Calculated properties

| Compound | Case | Method | Interatomic separation r(La-C) for the 4 C atoms closest to La [angstrom] | k_stretch(La–C) for the 4 nearest C atoms [eV/Å²] |
|---|---|---|---|---|
| 3C-SiC | lanthanum replacing silicon, in the q = -1 charge state | r2SCAN | 2.30 | 10.5 |